First-principles data

formula  system  functional  remark  infrared intensity gained (per cell, as that of one line of the same height) [km/mol]
α-cristobalite SiO2(101) with a single-silanol density of 4.9 nm⁻²  gain peak (mostly the antisymmetric C-H stretch of CH2 bonded to C and Zn) in the infrared difference spectrum (after less before, reacting groups only, field normal to the surface, 20 cm-1 line width) of the step Hf-O-H* + ZnEt2 → Hf-O-ZnEt* + C2H6 (earlier: HfCl4 binds at O-H and loses Cl as HCl, then H2O replaces the grafted group's Cl with OH, releasing HCl (three times)), A_cell = 1.6 nm²  r2SCAN+rVV10  not checked against measurements; the product may have lower forms  7.6